formula & case & theory & remark & number of contacts from film Ba to electrode Ni, normalized by interface area [per nm²] & minimum d(Ba–Ni) across the interface (film Ba, electrode Ni) [Å] & average length of interfacial contacts between Ba atoms of the film and Ni atoms of the electrode [Å] \\
\hline
short-circuited NiAl/BaTiO$_{3}$/NiAl (001) heterostructure with Ni-terminated NiAl and with BaTiO$_{3}$ in the tetragonal P4mm phase & 16 cation planes thick, ending in TiO2 below and BaO above, CsCl-type NiAl strained to fit the film, abrupt single-domain model, polarized toward the top interface, reached by spontaneous reversal from the opposite polarity, at the interface that the polarization points toward & r2SCAN+rVV10 & not checked against measurements & 31.8 & 2.85 & 3.68 \\